1. Ca2MnIrO6 [C2/m]: r2SCAN+U volume 11.2 Å³ per atom